| compound | space group | case | theory | remark | density of states within about 0.4 eV of the Fermi energy [states/eV per atom] | spin polarization near E_F [%] | net spin magnetic moment per cell [μB] | largest on-site spin moment [μB] |
|---|---|---|---|---|---|---|---|---|
| CrCo3 | Pm-3m, #221 | Mn_Cr, 1 in 8 | r2SCAN | doubtful | 0.912 | -22.24 | 40.15 | 3.616 |